Simulation summary

When interstitial hydrogen (H<sub>i</sub>) in Ti<sub>5</sub>Si<sub>3</sub> (P6<sub>3</sub>/mcm, hexagonal) (most stable site, H next to 6 Ti) is calculated with DFT-r2SCAN, the shortest H-Ti interatomic distance is 2.27 Å and the d(H–nearest ideal Ti site) is 2.26 Å.